Crystal & Space group & Case & Theory & Remark & Result \\
\hline
the reaction SiI3CH3* → SiI2CH3* + I* on Si-terminated TaSi2(10-12) & - & - & optB88-vdW//rev-vdW-DF2 & not checked against measurements; the surface itself rearranges & ΔE of reaction with adsorbates at infinite separation -1.41 eV \\
MoO2Br2* + H* → MoO2Br* + HBr* on Mo(110) (10.7 H/nm² precoverage) & - & supercell area of 1.12 nm² & harmonic transition-state theory on rev-vdW-DF2 & this method missed its lab check on clean surfaces' barriers; it may split as it lands; only an estimate, as no saddle converged; may be too fast, as any rise to the separated fragments isn't counted & base-10 logarithm of the per-site forward rate constant in s⁻¹ at 200 °C and unit coverages -14.0; base-10 logarithm of the per-site forward rate constant in s⁻¹ at 300 °C and unit coverages -8.8; base-10 logarithm of the per-site forward rate constant in s⁻¹ at 400 °C and unit coverages -5.2 \\
Ta4N5 (tantalum nitride) & I4/m & DFT-r2SCAN optimised crystal structure & DFT (PBEsol) & - & ρ₀λ product along a (constant mean free path approximation) 34.4 ×10⁻¹⁶ Ω m²; ρλ along the c axis at constant λ 7.13 ×10⁻¹⁶ Ω m²; resistivity scaling figure of merit ρλ (constant-λ approximation, from orientation-averaged σ) 15.1 ×10⁻¹⁶ Ω m² \\
antipolar orthorhombic (Pbca) ZrO2 with Y on 12.5% of the cation sites and compensating vacancies on 3.12% of the O sites & - & stress-free, one quasi-random Zr28Y4O62 cell & r2SCAN+rVV10 & not checked against measurements; a more distorted form of the stress-free polar phase is lower & ΔE relative to the polar Pca2_1 phase -18.6 meV per formula unit \\
electron-impact fragmentation of IrCl(PF3)2 gas into the anion IrCl(PF3)⁻ and the cation PF3⁺ & - & - & PBE0-D3(BJ)//ωB97X-D3(BJ) & not checked against measurements; includes a large, rough spin-orbit shift & thermochemical threshold Eth(0 K) 10.53 eV \\
aqueous cleavage of the Si-O bond of Si(OH)2(O⁻)-OSiH3 (a cluster model of SiO2 in an alkali) by H3PO4 & - & 1 M etchant, 3 more waters treated explicitly, associative channel, distinct from the lowest-lying path found & r2SCAN-D4/SMD//B3LYP-D4 & this method missed its lab check & effective activation Gibbs energy at 25 °C (maximum rise above the lowest preceding minimum, reactants included) 67.6 kJ/mol \\
a single Rh adatom on Rh(111) with Ru in a quarter of its top layer & - & - & transition-state theory on r2SCAN+rVV10 with PBEsol's prefactor & not checked against measurements; the program warned about an electronic state; the slab's magnetism may be an artefact; the added element's arrangement is assumed & jump rate per path along the easiest diffusion direction at 25 °C 37000 s⁻¹; jump rate per path along the easiest diffusion direction at 100 °C 1.4e+06 s⁻¹; jump rate per path along the easiest diffusion direction at 250 °C 8.5e+07 s⁻¹; jump rate per path along the easiest diffusion direction at 400 °C 8.4e+08 s⁻¹ \\
gas-phase dissociative ionization e⁻ + SiMeCl2 → SiMeCl⁺ + Cl + 2 e⁻ & - & - & ωB97M-V//ωB97X-D3(BJ) & not checked against measurements & thermochemical threshold Eth(0 K) 11.81 eV \\
reactant complex of the gas-phase abstraction Ni(tmeda)Cl2 + H → Ni(CH3N(CH2)CH2CH2N(CH3)CH3)Cl2 + H2 & - & doublet; tmeda: tetramethylethylenediamine & ωB97X-D3(BJ) & - & C–H separation for the bond that undergoes scission in the reaction 1.10 angstrom; C-H MBO (bond broken on reaction) 0.95; H–H distance (bond formed in the reaction) 2.66 angstrom; Mayer bond index for the H-H bond formed by the reaction 0.00 \\
pristine Co(0001) & - & Br atom (bonded to 3 Co of the surface) of reacted HBr (split into Br (on Co) and H (on Co)), coverage 1.19 × 10¹⁴ cm⁻² & RPBE ΔSCF on r2SCAN+rVV10 geometries & not checked against measurements; other products may be lower & Br 3d5/2 binding energy shift relative to Br bonded to H in gas-phase HBr (work function of the adsorbate-free surface added) -3.46 eV \\
unsupported 8-cation-layer (111) slab cleaved from ferroelectric o-HfO2 (Pca21) & - & polar c axis, coverage of 4 H2O per 45 Å² on each face & PBEsol on r2SCAN+rVV10 geometries & not checked against measurements; includes the effect of the field from its faces' net charge & surface excess energy per unit area relative to the parent crystal and gaseous H2O at 0 K, averaged over both sides -0.149 J/m2; relative energy ΔE taking the bulk m-phase (P21/c) and isolated H2O at 0 K as zero 33.8 meV per cation \\
gas-phase dissociative ionization e⁻ + AlBr3(SMe2) → AlBr2(SMe2) + Br⁺ + 2 e⁻ & - & - & B2GP-PLYP-D3(BJ)//ωB97X-D3(BJ) & not checked against measurements & thermochemical threshold Eth(0 K) 16.16 eV \\
Ir(111) with adsorbed CHCHO & - & - & RPBE//rev-vdW-DF2 & the same calculation in rev-vdW-DF2 missed its lab check & energy of formation from CH4(g), H2O(g) and H2(g) 3.01 eV \\
HF-induced Hf–O bond scission in Hf(OH)3-OSi(OH)3 (a cluster representing hafnium silicate) in water & - & 3 added explicit waters, c(etchant) = 1 mol/L, via initial addition of the new group to the metal & r2SCAN-D4/SMD//B3LYP-D4 & this method missed its lab check; includes the metal's uptake of water; the metal may hold too few waters; forms with a further bridge, which can be much lower, were left out & Gibbs energy change ΔG for forming the prereaction complex from the separated reactants at 25 °C -62.6 kJ/mol; relative Gibbs energy of TS1 (Hf-F formation, 25 °C, separated reactants taken as zero) -12.6 kJ/mol; G(first intermediate) − G(separated reactants) at 25 °C (intermediate with the bond intact and a new non-water group on the metal) -87.0 kJ/mol; G(TS2, 2 H transfers) − G(separated reactants) at 25 °C -59.4 kJ/mol; G_rel of intermediate 2 after coordination of a new non-water ligand to the metal and before bond cleavage (25 °C, reference: separated reactants) -57.8 kJ/mol; relative Gibbs energy of TS3 (Hf-O scission, 25 °C, separated reactants = 0) -30.6 kJ/mol \\
gaseous RuOI2 & - & name: diiodooxoruthenium & ωB97M-V//ωB97X-D3(BJ) & a ground state's spin is unsure & S–T gap E_triplet − E_singlet (without ZPVE) 0.17 eV \\
gaseous VF3 & - & name: vanadium trifluoride & r2SCAN-D4//ωB97X-D3(BJ) & not checked against measurements & VIE 10.02 eV; IP_ad 9.64 eV; EA_vert 1.18 eV; adiabatic electron affinity 1.52 eV; anion vertical electron detachment energy (VEDE) 2.15 eV \\
silicon & Fd-3m & isotropic in-plane tensile strain, (100) orientation, out-of-plane lattice spacing optimized & r2SCAN meta-GGA & on a k-mesh that may miss the band edges & calculated bandgap under a biaxial strain of 0% 0.80 eV; calculated bandgap under a biaxial strain of 0.8% 0.66 eV; calculated bandgap under a biaxial strain of 2% 0.46 eV; calculated bandgap under a biaxial strain of 4% 0.13 eV; calculated bandgap under a biaxial strain of 6% 0.00 eV; calculated bandgap under a biaxial strain of 8% 0.00 eV \\
gas-phase silyl group transfer between NbF5 and SiH4 producing Nb(SiH3)F4 and HF & - & - & PW6B95-D3(BJ)//ωB97X-D3(BJ) & not checked against measurements & reaction enthalpy ΔHr (298 K) 152.2 kJ/mol \\
CH3F* → CH3* + F* step on ruthenium/silicon-terminated CsCl-type RuSi(110) & - & - & harmonic transition-state theory on RPBE//rev-vdW-DF2 & - & log10 of the reverse rate coefficient in s⁻¹ per surface site at 300 °C, for unit coverages of the reacting species -3.9; reactive sticking coefficient at 300 °C (log10) -11.9 \\
CCCHCHCHO(a) → CHCHCHCC(a) + O(a) on the Cu(111) facet & - & - & harmonic transition-state theory on optB88-vdW//rev-vdW-DF2 & the same calculation in rev-vdW-DF2 missed its lab check on barriers & log10(k1/s⁻¹), forward step, T = 200 °C -4.1; log10(k1/s⁻¹), forward step, T = 300 °C -1.3; log10(k1/s⁻¹), forward step, T = 400 °C 0.7; log10 of the reverse rate coefficient in s⁻¹ per surface site at 300 °C, for unit coverages of the reacting species 5.1 \\
amorphous InGaZnO4 (cooled at 270 K/ps) & - & Ga atom (bonded to 4 O; 3.48 Å from the defect) at interstitial H (charge -1; as H on metal; nearest metals Ga at 1.5 Å, Zn at 2.5 Å, In at 2.6 Å, Zn at 2.9 Å and In at 3.3 Å) & HSE06 on r2SCAN geometries & such values missed their lab check; a learned potential made the glass; usually not the lowest form at this charge & ⁷¹Ga QCC (C_Q) -16.2 MHz \\
surface reaction HF(ads) → F(ads) + H(ads) on Ru(0001) & - & - & harmonic transition-state theory on rev-vdW-DF2 & this method missed its lab check on barriers & log10(k1/s⁻¹), forward step, T = 200 °C 9.7; log10(k1/s⁻¹), forward step, T = 300 °C 10.1; log10(k1/s⁻¹), forward step, T = 400 °C 10.3; log10 of the reverse rate coefficient in s⁻¹ per surface site at 300 °C, for unit coverages of the reacting species 3.9; reactive sticking coefficient at 300 °C (log10) -2.1 \\
H-covered Ge(001)-2×1, with its top layer of Si & - & band of the antisymmetric stretch of H bonded to two Si (one mode per cell) at the reacting site after the step H* + H* → H2(g) (with both atoms from the first of two neighbouring top atoms that aren't dimerised (SiH-H and SiH-H); each site atom also has an outer H), 2.6 nm² cell & rev-vdW-DF2 & not checked against measurements; the product may have lower forms & IIR per cell (E ⊥ surface) 1.4 km/mol \\
dissociative ionization of gaseous Co(O)H2 into Co(O)H + H⁺ + 2 e⁻ by electron impact & - & - & B2GP-PLYP-D3(BJ)//ωB97X-D3(BJ) & not checked against measurements; the double hybrid and the other functionals disagree; spin-contaminated; a species has a lower, rearranged form; the neutral has a lower form & thermochemical threshold Eth(0 K) 13.71 eV \\
non-crystalline In–Ga–Zn oxide with [In]:[Ga]:[Zn] = 5:1:3 & - & In atom (neighbours O at 2.04, 2.12, 2.23 and 2.28 Å; H at 1.86 Å; nearest metal Zn at 3.09 Å; 1.86 Å from the defect) at an O vacancy holding two H (charge 0; as two H on metals; the missing O was bonded to 3 In and 1 Zn; nearest metals In at 1.9 Å, In at 2.5 Å, In at 2.5 Å, Zn at 2.6 Å and In at 3.6 Å) & r2SCAN meta-GGA & such values missed their lab check, which had only other elements; a learned potential made the glass & indium-115 quadrupolar coupling C_Q -248 MHz; η (EFG) 0.35 \\
4H-silicon carbide & P63mc & nickel at an interstitial site (Ni_i), 4H polytype, charge +2, spin 1, about C3v symmetry, nucleus: C with 4 Si at 1.91 to 1.95 Å and 1 Ni at 2.26 Å, 2.26 Å from the atom with the most spin, mean of 3 alike & HSE06 hybrid DFT & - & isotropic HFCC for ¹³C 22.1 MHz; dipolar ¹³C hyperfine coupling constant T (A∥ = a_iso + 2T) 5.37 MHz; local spin population from Voronoi analysis 0.084 electrons; site-projected net spin of s character (PAW sphere) 0.008 electrons; atomic p spin population ρp (PAW sphere) 0.047 electrons \\
cobalt disilicide & Fm-3m & nickel impurity atoms dissolved, rich conditions defined by equilibrium with the elemental solids or by vacancy formation energies falling to zero, other intermetallic or compound phases disregarded & optB86b-vdW on r2SCAN geometries & not checked against measurements & equilibrium interstitial diffusion activation energy Q in the Co-rich limit, measured from its lowest-energy site 2.74 eV; equilibrium interstitial diffusion activation energy Q in the Si-rich limit, measured from its lowest-energy site 3.40 eV \\
GaH(NiPr2)⁺ formation from gas-phase GaH2(NiPr2) (e⁻ + GaH2(NiPr2) → GaH(NiPr2)⁺ + H + 2e⁻) & - & - & ωB97M-V//ωB97X-D3(BJ) & not checked against measurements & thermochemical threshold Eth(0 K) 9.31 eV \\
OH-terminated α-cristobalite SiO2(101), 4.9 single SiOH/nm² & - & reaction O-Mg(C5H5)* + NH3 → O-Mg(NH2)* + CpH (co-reactant's ligand exchange; following O-H* + MgCp2 → O-Mg(C5H5)* + CpH; the grafted Mg is bonded to one O and one OH of the surface), 1.63 nm² supercell & HSE06-D3(BJ)//r2SCAN+rVV10 & not checked against measurements; other bonds change too & net reaction energy including product desorption, from separated reactants to separated products -0.56 eV; reaction energy from separated reactants to adsorbed products, before desorption -1.11 eV; product desorption energy 0.55 eV \\
InF3(01-12) & - & reaction In* + 3 F* + 3 SiCl4(g) → In vacancy + InCl3(g) + 3 SiFCl3(g) at a top In atom (originally bonded to 6 F), 1.17 nm² cell & ωB97M-V//r2SCAN+rVV10 & r2SCAN+rVV10 missed its lab check on which materials etch & overall reaction energy per removed atom 1.40 eV \\
clean C54-TiSi2(001) & - & reaction C4H7O* → C3H7* + CO* at a full inhibitor layer of butanal (bound by butanal → C4H7O* + H*; 3.8 per nm²), surface cell area 1.57 nm² & optB88-vdW//r2SCAN+rVV10 & r2SCAN+rVV10 missed its lab check on layers' densities and losses; the products may lie far above their lowest places; the slab has a lower form & heat of reaction at the DFT energy level (ΔE), to adsorbed products 1.23 eV \\
amorphous In-Zn oxide (In:Zn = 1:1) & - & O atom (bonded to 1 In and 3 Zn; 3.66 Å from the defect) at interstitial H (charge +1; as a hydroxyl; nearest metals Zn at 2.4 Å, In at 2.5 Å, Zn at 2.6 Å, In at 2.6 Å and In at 2.7 Å) & r2SCAN meta-GGA & such values missed their lab check; a learned potential made the glass; the sign means little, as η is near 1 & oxygen-17 quadrupolar coupling C_Q -2.06 MHz; η (EFG) 0.90 \\